Simulation summary

Crystal	Space group	Case	Functional	Remark	Result	lab value
A-gadolinium oxide	-	(0001)-oriented surface, film thickness 11.7 Å	PBEsol	-	ionisation energy 5.85 eV	-
InGa3As2Sb2	Cm, monoclinic	-	PET-OMat-S (machine-learned potential)	-	Voigt–Reuss–Hill shear modulus 27.66 GPa; Young's modulus (Voigt–Reuss–Hill average) 69.28 GPa; highest zone-center phonon frequency of the computed cell 221.2 cm-1; Poisson's ratio (Hill) 0.252; empirical Vickers hardness estimate 4.177 GPa; longitudinal sound speed in the polycrystalline material 3.992 km s⁻¹	-
HfMn	Fd-3m	Y substituting for Hf, 1 in 12	PBEsol	doubtful	spin polarization ratio near the Fermi energy -0.24 %; net spin magnetic moment per cell 0.200 Bohr magnetons	-
WRh	P-1, triclinic	-	PBEsol	-	calculated E_gap 0.00 eV	WRh (phase not stated): band gap 0 eV (a metal, no gap)
Hf4NiSi	P4/mcc, tetragonal	-	PBEsol	-	density of states N(E) averaged over approximately EF ± 0.4 eV 0.949 states/eV per atom	-
HfGeS	P4/nmm	(100) surface, 9.0 Å film	PBEsol	-	mean nearest-neighbour distance 2.584 angstrom; height difference between the highest and lowest nuclei in the film 7.637 angstrom; minimum interatomic distance 2.519 angstrom	-
W	Pm-3n	Ni substituting for W (12-fold site), 1 in 32	MACE-MPA-0 (machine-learned potential)	-	substitution energy 0.17 eV	-
CaYAuSn	F-43m, cubic	Zr substituting for Ca, x_Zr = 12.5%	r2SCAN+SOC	-	density of states N(E) averaged over approximately EF ± 0.4 eV 0.409 states/eV per atom	-
Ge9Si2C	P3m1, trigonal	Bi substituting for Si (site 2 of 2), substitution level 1/6	r²SCAN	-	unit-cell edge length a 3.893 angstrom; lattice parameter c 19.26 angstrom; mean dopant-site bond length (CN = 4) 2.693 angstrom; relative variation of the volume per atom 2.668 %	-
aluminum vanadate	Cmcm, orthorhombic	(110)-oriented surface, film thickness 4.5 Å	HSE06	-	surface formation energy 0.69 J/m²	-
Zr4InC2S	P-6m2	(11-20) surface, 6.7 Å film	HSE06	doubtful: it includes the strain energy of another functional's geometry	surface formation energy 2.24 J/m²	-
Sc2Ni2Zn	-	thin (010)-oriented layer, about 8 Å thick, orientation given in the ordered crystal's axes, with cobalt in place of the outermost nickel	HSE06	-	density of states N(E) averaged over approximately EF ± 0.2 eV 0.467 states/eV per atom	-
alpha-spodumene (LiAlSi2O6)	-	(001)-oriented surface, film thickness 9.8 Å	SevenNet-l3i5 (machine-learned potential)	-	surface formation energy 1.34 J/m²	-
Ti2Ir2Co2GaAl	P-4m2, tetragonal	Mn substituting for Ti (site 1 of 2), substitution level 1/8	r²SCAN	-	density of states N(E) averaged over approximately EF ± 0.4 eV 0.288 states/eV per atom; spin polarization ratio near the Fermi energy 84.10 %; net spin magnetic moment per cell 11.01 Bohr magnetons; maximum site-projected spin moment 3.567 Bohr magnetons	-
CsHSe	R3m	Te substituting for Se, 1 in 16	MACE-MPA-0+D3(BJ) (machine-learned potential)	-	substitution energy 0.69 eV	-
La2AsSb	P4/mmm, tetragonal	-	PET-OMat-S (machine-learned potential)	-	Voigt–Reuss–Hill shear modulus 30.50 GPa; Young's modulus (Voigt–Reuss–Hill average) 77.17 GPa; elastic stiffness constant C11 93.83 GPa; elastic stiffness constant C12 53.26 GPa; elastic stiffness constant C13 17.06 GPa; elastic stiffness constant C33 130.9 GPa	-
Mg26MnSe27	F-43m, cubic	-	HLE16	-	maximum site-projected spin moment 4.577 Bohr magnetons	-
Ba2AgIn2	C2/m, monoclinic	Tl substituting for In (3-fold site), substitution level 1/12	PBEsol	-	substitution energy 0.13 eV	-
Sb4SeTe5	Imm2, orthorhombic	-	PET-OMAD-S (machine-learned potential)	-	average volume per atom 29.8 Å³ per atom	-
NbRh	P2/m, monoclinic	(001)-oriented surface, film thickness 4.5 Å	HSE03	doubtful: it includes the strain energy of another functional's geometry	surface formation energy 2.21 J/m²	-
Y2C3N6	C2/m, monoclinic	Ge substituting for C (site 1 of 2), substitution level 1/9	PBEsol	-	calculated largest gap near EF 2.518 eV; calculated energy gap between occupied and unoccupied states 2.518 eV	-
Y2Sc3	I4/mmm, tetragonal	W substituting for Sc (next to 8 Sc and 4 Y), substitution level 1/15	PBEsol	-	density of states N(E) averaged over approximately EF ± 0.4 eV 1.651 states/eV per atom	-
CdAl2SnO6	P-3m1	In substituting for Cd, 1 in 4	r²SCAN	-	unit-cell edge length a 3.220 angstrom; lattice parameter c 12.61 angstrom; mean dopant-site bond length (CN = 6) 2.164 angstrom; relative variation of the volume per atom -3.908 %	-
Ni3Au4	I4/mmm, tetragonal	Pd substituting for Au (13-fold site), substitution level 1/20	optPBE-vdW	doubtful: it includes the strain energy of another functional's geometry	substitution energy -0.19 eV	-